Calculated properties

Within r2SCAN meta-GGA, near-interface V_O for SiO2 on the polar c-plane faces of 4H-SiC (5.3 Å inside the a-SiO2 layer, measured from interface 2 with the C-face (000-1) of 4H-SiC, site bonded to 2 Si atoms) (remark: one site in one model; shallow levels aren't counted) is found to have a stable charge with the Fermi level at the VBM of 4H-SiC of 2 e and a stable charge with the Fermi level at the CBM of 4H-SiC of 0.00 e. H_i near the Al2O3/4H-SiC(0001) interface (4.9 Å into the amorphous Al2O3 from interface 1, the Si face, (0001), of 4H-SiC against Al2O3, bonded to 1 O at charge +1, bonded to 2 Al at charge -1) was studied in TASK (remark: one site in one model; shallow levels aren't counted; its depth differs with its charge), where its stable charge with the Fermi level at the VBM of 4H-SiC equals 1 e and its stable charge with the Fermi level at the CBM of 4H-SiC equals -1 e.